Calculated properties

Q: What does DFT (r2SCAN) give for the (010) facet of BiSc6Se3 (#11) (film thickness 7.7 Å)?
A: The electronic DOS in a window of about ±0.2 eV centered on the Fermi energy is 0.975 states/eV per atom.